Computed values

Task: estimate the r²SCAN+U result for rhombohedral Na3Tl3PuBr8 in R-3m, No. 166.
Answer: maximum sphere-projected spin moment 5.53 μ_B

Task: estimate the r²SCAN+U result for monoclinic RaCoF4 in P21, No. 4.
Answer: maximum sphere-projected spin moment 2.60 μ_B and energy of the lowest competing magnetic order relative to the lowest altermagnetic order -11 meV per magnetic atom